First-principles data

La3In2 in P4/mbm was studied in DFT (r2SCAN), where its net magnetization equals 0.00 μB/atom.
scandium(III) selenide in R-3m was studied in r2SCAN+SOC, where its spin-orbit-induced spin splitting in the valence band equals 0.00 meV, its VB spin-splitting coefficient α equals 0.00 eV Å, its conduction-electron spin splitting equals 0.00 meV and its conduction-band spin-splitting coefficient α equals 0.00 eV Å.
In the lab, KPrSiSe4 (monoclinic) shows a density of 4.357 g/cm³ (single crystal, calculated from X-ray cell). KPrSiSe4 in P21 was studied in r2SCAN+rVV10 (remark: 4f levels left out), where its E_above_hull equals 0.0 meV per atom and its mass density equals 4.36 g/cm³.
C23H40N2O5 in P1 was studied in r2SCAN+rVV10, where its E_above_hull equals 114 meV per atom, its atomization energy per atom equals 4.48 eV per atom and its mass density equals 1.18 g/cm³.
Within DFT (r2SCAN), Ca8NiAg2 in C2/m is found to have an ε2^inter(0.5 eV) of 72, an ε2^inter(0.75 eV) of 44, an ε2^inter(1 eV) of 24, an ε2^inter(1.25 eV) of 17, an ε2^inter(1.5 eV) of 13 and an ε2^inter(2 eV) of 7.0.
Within r2SCAN+rVV10, CsCoTiSe3 in P21/m is found to have a magnitude of the Co quadrupole coupling constant of 27.4 MHz, a highest NQR transition frequency for Co of 5.76 MHz, a Ti-site Vzz of -2.22 ×10²¹ V/m², a quadrupole asymmetry parameter for titanium of 0.05, a magnitude of the Ti quadrupole coupling constant of 13.3 MHz and a highest NQR transition frequency for Ti of 2.84 MHz.
ordered CaGa0.5Al1.5 in R-3m was studied in DFT (r2SCAN), where its atomic volume equals 20.9 Å³ per atom.
CrTiN2 in R-3m was studied in DFT (r2SCAN), where its σ_abs/V for a small spherical nanoparticle in water at λ = 400–700 nm equals 15 μm²/μm³ and its σ_abs/V for a small spherical nanoparticle in water at λ = 700–1350 nm equals 11 μm²/μm³.
Mg2Ag2Au5 in P-1 was studied in DFT (r2SCAN), where its real part ε1 of the complex permittivity for 633 nm light equals -16 and its ε″(633 nm) equals 7.2.
ordered LaGa0.5Al1.5 in Pmm2 was studied in DFT (r2SCAN), where its calculated Eg equals 0.00 eV.
Within r2SCAN shifted to the HSE06 gap, Ag2CuMgF6 in P21/c is found to have a n∞ of 1.59, an ε∞ of 2.52, a refractive index n (λ = 589 nm) of 1.60, a Δn (long-wavelength limit) of 0.024, a birefringence Δn at 589 nm of 0.026 and an Abbe's number of 61.
TiIr6Ga5 in Immm was studied in DFT (r2SCAN), where its Ti 3d partial density of states at the Fermi level per eV per Ti atom equals 0.40, its Ir 5d partial density of states at the Fermi level per eV per Ir atom equals 0.31, its Ga 4s partial density of states at the Fermi level per eV per Ga atom equals 0.030 and its Ga 4p partial density of states at the Fermi level per eV per Ga atom equals 0.10.
Co4ZnGa5 in P4/mmm was studied in DFT (r2SCAN), where its ΔEf equals -0.09 eV per atom.
SrRuIr2Ga4 in R-3m was studied in DFT (r2SCAN), where its average volume of strontium atoms by Bader partitioning equals 19.6 Å3, its average volume of ruthenium atoms by Bader partitioning equals 15.6 Å3, its average volume of iridium atoms by Bader partitioning equals 24.2 Å3 and its average volume of gallium atoms by Bader partitioning equals 14.5 Å3.
Hf4CuN2 in Cmcm was studied in DFT (r2SCAN), where its ΔEf equals -1.23 eV per atom.
Within r2SCAN+rVV10, RbBiS2 in R-3m is found to have a magnitude of the Bi quadrupole coupling constant of 28.9 MHz, a highest NQR transition frequency for Bi of 4.81 MHz, a S-site Vzz of -1.28 ×10²¹ V/m², a quadrupole asymmetry parameter for sulfur of 0.00, a magnitude of the S quadrupole coupling constant of 2.15 MHz and a highest NQR transition frequency for S of 1.07 MHz.
Antimony-121 Mössbauer spectra of A15 V3Sb was studied in DFT (r2SCAN), where its Sb isomer shift δ (vs. InSb) equals 3.58 mm/s and its Sb Mössbauer quadrupole coupling constant e²qQ equals 0.00 mm/s.
Gd2YNiPt2Sn3 in Amm2 was studied in DFT (r2SCAN), where its Gd 5d partial density of states at the Fermi level per eV per Gd atom equals 0.33, its Gd 4f partial density of states at the Fermi level per eV per Gd atom equals 0.017, its Y 4d partial density of states at the Fermi level per eV per Y atom equals 0.31, its Ni 3d partial density of states at the Fermi level per eV per Ni atom equals 0.30, its Pt 5d partial density of states at the Fermi level per eV per Pt atom equals 0.13 and its Sn 5s partial density of states at the Fermi level per eV per Sn atom equals 0.035.
Within r2SCAN shifted to the HSE06 gap, RbYSiO4 in P21/m is found to have a direct absorption edge (α = 1 μm⁻¹) of 6.45 eV, a calculated absorption onset relative to the band gap of 0.20 eV, a direct absorption edge (α = 10 μm⁻¹) of 7.56 eV, an optical absorption coefficient for vertical transitions at a wavelength of 589 nm of 0.00 per μm and an ideal solar conversion efficiency of a 0.5 micron thick PV cell without phonon-assisted absorption of 0.0 %.
Mg2RhIr in Cm was studied in DFT (r2SCAN), where its σ_abs/V for a small spherical nanoparticle in water at λ = 400–700 nm equals 12 μm²/μm³ and its σ_abs/V for a small spherical nanoparticle in water at λ = 700–1350 nm equals 4.1 μm²/μm³.
Zr6Ti4Al3Sb3 in P-62m was studied in DFT (r2SCAN), where its incompressibility equals 117 GPa.
Within r2SCAN+rVV10, Ag2VSe4 in P-42m is found to have an Ag 4d partial density of states at the Fermi level per eV per Ag atom of 0.26, a V 3d partial density of states at the Fermi level per eV per V atom of 0.093 and a Se 4p partial density of states at the Fermi level per eV per Se atom of 0.72.
sodium tetracyanoborate in Fd-3m was studied in r2SCAN shifted to the HSE06 gap, where its direct absorption edge (α = 10 μm⁻¹) equals 8.28 eV, its optical absorption coefficient for vertical transitions at a wavelength of 589 nm equals 0.00 per μm and its ideal solar conversion efficiency of a 0.5 micron thick PV cell without phonon-assisted absorption equals 0.0 %.
Cs3Sc3SnS8 in R-3m was studied in r2SCAN+rVV10 shifted to the HSE06 gap, where its calculated absorption onset relative to the band gap equals 0.09 eV, its direct absorption edge (α = 10 μm⁻¹) equals 3.18 eV, its optical absorption coefficient for vertical transitions at a wavelength of 589 nm equals 1.1 per μm and its ideal solar conversion efficiency of a 0.5 micron thick PV cell without phonon-assisted absorption equals 24.5 %.
C14H15Cl2N3Zn in P-1 was studied in r2SCAN+rVV10, where its E_above_hull equals 188 meV per atom, its atomization energy per atom equals 4.77 eV per atom and its mass density equals 1.61 g/cm³.
MnNbSe4 in C2/m was studied in r2SCAN+rVV10, where its stiffness matrix element C44 equals 25.0 GPa, its stiffness matrix element C55 equals 19.2 GPa, its stiffness matrix element C66 equals 21.9 GPa, its stiffness matrix element C15 equals -4.5 GPa, its stiffness matrix element C25 equals -6.2 GPa and its stiffness matrix element C35 equals -15.2 GPa.
ordered CaAs0.5P0.5 in R3m was studied in hybrid DFT (HSE06), where its calculated Eg equals 0.55 eV.
Within DFT (r2SCAN), ordered ZnGa0.8Al0.2 in Pmmn is found to have an ε2^inter(3 eV) of 9.5 and an ε2^inter(5 eV) of 2.1.
V6MnGa in Amm2 was studied in DFT (r2SCAN), where its magnetic moment at the Mn site equals -1.92 Bohr magnetons.
Within DFT (r2SCAN), Ti4Mn3Ir in Pmmm is found to have a bare intraband plasma frequency ħω_p of 4.43 eV, a lowest unscreened intraband plasma energy over electric-field directions of 4.16 eV, a lowest plasmon energy of 15.28 eV, an αs (opaque sample) of 43 %, a T_vis of a 10 nm film of 20 % and a width of the hyperbolic region of 0.00 eV.
Within DFT (r2SCAN), Er6Cu16Al7 in Fm-3m is found to have a shear elastic modulus of 62.1 GPa, an E-modulus of 156 GPa, a Poisson ratio of 0.26, a mass density of 8.14 g/cm³, a bulk modulus B of 106 GPa and a universal elastic anisotropy index of 0.00.
Within DFT (r2SCAN), Ba2Pd6GaB in R-3m is found to have a B-site Vzz of 0.00 ×10²¹ V/m².